Simulation summary

* adsorbed CH3OH on N/Ti-terminated TiN(100): rev-vdW-DF2 closest O(ads)–Ti(surf) contact 2.27 angstrom, intramolecular C–H bond length of the adsorbed species 1.10 angstrom, intramolecular C–O bond length of the adsorbed species 1.44 angstrom, intramolecular O–H bond length of the adsorbed species 0.98 angstrom